Calculated properties

## SrAg4Sb2 (space group R-3m)
r2SCAN meta-GGA results
spectral reflectance R(λ) at 450 nm: 48 %
spectral reflectance R(λ) at 550 nm: 50 %
spectral reflectance R(λ) at 633 nm: 51 %
spectral reflectance R(λ) at 650 nm: 51 %

## monoclinic La4RuSeS2 (space group P2/m, #10)
r²SCAN+rVV10 results
spectral reflectance R(λ) at 450 nm: 35 %
spectral reflectance R(λ) at 550 nm: 35 %
spectral reflectance R(λ) at 633 nm: 32 %
spectral reflectance R(λ) at 650 nm: 33 %

## orthorhombic HfRh8Sb2 (space group Immm, #71)
r2SCAN meta-GGA results
spectral reflectance R(λ) at 450 nm: 61 %
spectral reflectance R(λ) at 550 nm: 61 %
spectral reflectance R(λ) at 633 nm: 60 %
spectral reflectance R(λ) at 650 nm: 60 %

## tetragonal La2Ni4PdSb3 (space group P-4m2, #115)
r2SCAN meta-GGA results
spectral reflectance R(λ) at 450 nm: 41 %
spectral reflectance R(λ) at 550 nm: 45 %
spectral reflectance R(λ) at 633 nm: 46 %
spectral reflectance R(λ) at 650 nm: 47 %